Ag2ZnGeTe4 (space group I-4) by LDA (remark: doubtful: the gap is so narrow that the bands may be crossed or inverted) => calculated energy gap 0.0 eV
Sc3SbBi2 (space group P-3m1, No. 164) by r²SCAN => enthalpy of formation -1.0 eV per atom
MgAg2Al2 (space group C2/m, No. 12) by SCAN+rVV10 => volume per atom 17 Å³/atom
YAgSSe (space group Cmm2), +1.5% uniaxial strain along [010] by PET-OMat-S (machine-learned potential) => strain energy per atom 1.314 meV per atom, σ (uniaxial, tension positive) 1.190 GPa
Pb5Sn3 (space group R3m, No. 160) by SevenNet-l3i5 (machine-learned potential) (remark: without LO-TO splitting) => top zone-centre optical mode 131 cm⁻¹
W4Nb3Mo (space group Cm, No. 8) by GGA-PBEsol => calculated energy gap 0.0 eV
Mg2CdZn2Se5 (space group R3m, No. 160), +1.5% biaxial (0001) strain at constant perpendicular cell length by GGA-PBEsol (remark: doubtful) => direction-averaged optical dielectric constant 6.432, polarization-averaged long-wavelength refractive index 2.536
FrLuS2 (space group P6_3/mmc, No. 194) by PET-MAD-S 1.6+D3(BJ) (machine-learned potential) => volume per atom 28 Å³/atom
B7P4Sb3 (space group R3m, No. 160) by GGA-PBEsol => lowest ω_opt(Γ) (< 0 if imaginary) 62.49 cm⁻¹
Mg5SSe4 (space group I4/mmm, No. 139), (001) biaxial strain, ε = -0.75% by GW (G0W0 from r2SCAN) => calculated direct band gap 3.618 eV
CsHgBiF6 (space group P312, No. 149) by PET-MAD-S 1.6 (machine-learned potential) => bulk modulus K 22 GPa
Mg2Zn3Al (space group R-3m, No. 166) by GGA-PBEsol => volume per atom 17 Å³/atom
diamond (carbon), (110) biaxial strain, ε = +1.5% by r²SCAN (remark: without LO-TO splitting) => top zone-centre optical mode 1312 cm⁻¹; vs experiment: unstrained C (diamond, Fd-3m): highest zone-centre phonon = 1332.3 cm⁻¹ (Raman)
Li2CaSi (space group F-43m, No. 216) by PBE0 => calculated energy gap 1.2 eV
CdZrO3 (cadmium zirconate) (space group Pnma, No. 62), using the CaZrO3 cell parameters by GGA-PBEsol => lowest ω_opt(Γ) (< 0 if imaginary) -42.02 cm⁻¹, direction-averaged optical dielectric constant 5.523, polarization-averaged long-wavelength refractive index 2.350
Sr2OBrI (space group C2/m, No. 12) by GGA-PBEsol => lowest ω_opt(Γ) (< 0 if imaginary) 35.06 cm⁻¹, direction-averaged optical dielectric constant 3.380, polarization-averaged long-wavelength refractive index 1.838
Hf2CoZnGe2 (space group P3m1, No. 156) by MACE-MPA-0 (machine-learned potential) => elastic stiffness constant C44 85.01 GPa, Poisson's ratio (Hill) 0.283, longitudinal sound speed in the polycrystalline material 4.691 km/s, shear sound speed (polycrystalline) 2.579 km/s, θ_D from the mean sound velocity 338.0 K
RbSe3Br (space group R3m, No. 160) by r²SCAN (remark: doubtful) => direction-averaged hole mass m_h (harmonic mean) 2.509 mₑ
L21 CrCo2Al, (001) biaxial strain, ε = +1% by PBEsol+DMFT => maximum long-time d-shell magnetic moment in the paramagnetic phase 2.288 Bohr magnetons, largest unscreened (instantaneous) d-shell local moment 2.873 Bohr magnetons
Sc2H2ClBr3 (space group P3m1, No. 156) by PET-MAD-S 1.6+D3(BJ) (machine-learned potential) => enthalpy of formation -1.8 eV per atom
Zn2SSe (space group P-4m2, No. 115), (001) biaxial strain, ε = +0.8% by HSE => calculated direct band gap 2.787 eV
Rb3BiF6 (space group R3, No. 146) by GGA-PBEsol => static dielectric constant κ 6
Hf2GeSb3 (space group P-4m2) by rev-vdW-DF2 => enthalpy of formation -0.5 eV per atom
YTi2Ge2 (space group I4/mmm, No. 139) by PET-OMat-S (machine-learned potential) => volume per atom 19 Å³/atom
PdAl2 (space group Fm-3m) by GGA-PBEsol => enthalpy of formation -0.6 eV per atom
Sc2SeS2 (space group Pm, No. 6) by optB88-vdW (remark: doubtful: it includes the strain energy of another functional's geometry) => energy relative to the composition-weighted average of Sc2Se3 and Sc2S3 in their P21/m forms 6.532 meV per atom
Au2InAlS2Se2 (space group C2) by GGA-PBEsol => enthalpy of formation -0.4 eV per atom
PtSeO4 (space group I-4, No. 82) by mBJ (remark: doubtful) => direction-averaged hole mass m_h (harmonic mean) 3.490 mₑ
ScRhCuAu (space group Pmmm, No. 47) by PET-MAD-S 1.6 (machine-learned potential) => enthalpy of formation -0.6 eV per atom
MgCd2ZnSe4 (space group R3m) by HSE => enthalpy of formation -0.9 eV per atom
ZnSiSO2 (space group Pmc2_1, No. 26), under 4 GPa by r2SCAN+rVV10 (remark: without LO-TO splitting) => top zone-centre optical mode 846 cm⁻¹
Ti4RhAu3 (space group I4/mmm, No. 139) by GGA-PBEsol => enthalpy of formation -0.5 eV per atom